DFT results

PBE+D3(BJ) gives a neutral Cu interstitial in Mo2Se3Te (P3m1) (24-atom cell, from the pure elements) a defect formation energy of 1.53 eV.

SCAN gives neutral Li_i in lithium oxide LiO (P-62m) (36-atom supercell, Li-rich conditions) (remark: doubtful: it includes the strain energy of another functional's geometry) a defect formation energy of 0.19 eV.